Simulation summary

crystal, space group, case, theory, remark, electron band mass [m_e]
ordered Sr₀.₈Ba₀.₂S, I4/mmm, -, WC, -, 0.44
C₄H₁₂I₄N₂, P1̄, at p = 3 GPa, HSE06+D3, doubtful, 1.17
Sn₃SiS₄Se₄, P2/m, +0.75% isotropic strain within the (100) plane, r2SCAN+D3(BJ), -, 0.38
Zn₂Cd₂MgO₅, P1, "ε_biax = -3% in the (001) plane, all other strains zero", PBEsol, doubtful: it relaxed to a cell whose proportions differ from the given one's by over 8%, 0.13
C₁₀H₆F₆N₂O₂, P1̄, at p = 4 GPa, rVV10, -, 1.73
ZnInGaSe3Te, P1, P1 order with 67% unlike pairs, EV93, -, 0.19
aluminium monoxide, Imm2, -3% isotropic strain within the (010) plane, vdW-DF2, -, 0.81
CoPSe4, C2/m, -, BEEF-vdW, doubtful: the gap is so narrow that the bands may be inverted, 2.62
HgAt₂, I4̄2d, -, HSE06, -, 0.23
Au₂LuYBa₂Te₆, C2/m, -, PBEsol, -, 0.58
SbGaCl₆, R3̄, -, r2SCAN, -, 0.85
Mg2Al2S3Te2, P-3m1, -, r2SCAN+D3(BJ), -, 0.34